Simulation summary

OFR2 run on Fe3Pt (space group No. 123) (remark: doubtful) finished: mean Fermi velocity = 2.614 10⁵ m/s
AM05 run on HfInPd2 (space group No. 123) (remark: doubtful) finished: mean Fermi velocity = 5.265 10⁵ m/s
PBEsol+SOC run on L12 Ni3Sn, +0.5% biaxial strain in the (001) plane finished: mean Fermi velocity = 1.435 10⁵ m/s
PBEsol run on GaMnPd2 (space group No. 225), at 20 GPa finished: mean Fermi velocity = 6.283 10⁵ m/s, largest spin moment on one atom = 3.571 μB